DFT results

[PBEsol] CaCo2Si2 in I4/mmm, +3% uniaxial strain along [110]: electronic DOS in a window of about ±0.2 eV centered on the Fermi energy = 0.504 states/eV per atom, strain energy E_s = 9.316 meV atom⁻¹, uniaxial stress (tension positive) = 6.407 GPa
[rev-vdW-DF2] LaNiAs in I41md: electronic DOS in a window of about ±0.2 eV centered on the Fermi energy = 0.558 states/eV per atom
[SG4] Zr6MoW3 in Amm2: electronic DOS in a window of about ±0.2 eV centered on the Fermi energy = 1.532 states/eV per atom
[LDA+SOC] TaNb2Mo3 in P4/mmm, on the lattice of TaW2Mo3: electronic DOS in a window of about ±0.2 eV centered on the Fermi energy = 0.556 states/eV per atom
[r2SCAN] In2HgTe2 in P21/m: electronic DOS in a window of about ±0.2 eV centered on the Fermi energy = 0.352 states/eV per atom, isotropic shear modulus μ (Hill approximation) = 6.43 GPa, E_Hill = 18.13 GPa, Poisson's ratio ν_H in the Hill approximation = 0.409, aggregate compressional wave velocity V_P = 2.391 km s⁻¹, v_t (polycrystal) = 0.938 km s⁻¹
[HSEsol] SnGe in C2/m: electronic DOS in a window of about ±0.2 eV centered on the Fermi energy = 0.380 states/eV per atom, ⟨v_F⟩ = 10.41 10⁵ m/s
[HSE06] GaAsSiO in P4/nmm: electronic DOS in a window of about ±0.2 eV centered on the Fermi energy = 0.149 states/eV per atom
[LDA (VWN)] Rh3In4 in Cmmm: electronic DOS in a window of about ±0.2 eV centered on the Fermi energy = 0.491 states/eV per atom
[SOGGA] In3B2NAs4 in R3m: electronic DOS in a window of about ±0.2 eV centered on the Fermi energy = 0.246 states/eV per atom
[MS2] NiGe in P4/nmm, -4.5% (110) biaxial strain: electronic DOS in a window of about ±0.2 eV centered on the Fermi energy = 0.304 states/eV per atom, ⟨v_F⟩ = 5.733 10⁵ m/s
[LDA] MnSi2 in Fm-3m: electronic DOS in a window of about ±0.2 eV centered on the Fermi energy = 1.106 states/eV per atom, ⟨v_F⟩ = 3.275 10⁵ m/s, spin polarisation of the electronic states near the Fermi level = -17.47 %, largest atomic spin magnetic moment = 0.927 μB
[HSE06] WC-type NbN in P-6m2: electronic DOS in a window of about ±0.2 eV centered on the Fermi energy = 0.026 states/eV per atom
[SG4] PtNiCuAl3 in Amm2: electronic DOS in a window of about ±0.2 eV centered on the Fermi energy = 0.328 states/eV per atom
[HISS] Co3PdC in Pm-3m: electronic DOS in a window of about ±0.2 eV centered on the Fermi energy = 0.301 states/eV per atom, spin polarisation of the electronic states near the Fermi level = -57.23 %, largest atomic spin magnetic moment = 2.231 μB
[WC] LaNiIn2Si in Imm2, on the lattice of LaPdIn2Si: electronic DOS in a window of about ±0.2 eV centered on the Fermi energy = 0.308 states/eV per atom
[HSE06] HfGa7 in Fm-3m: electronic DOS in a window of about ±0.2 eV centered on the Fermi energy = 0.435 states/eV per atom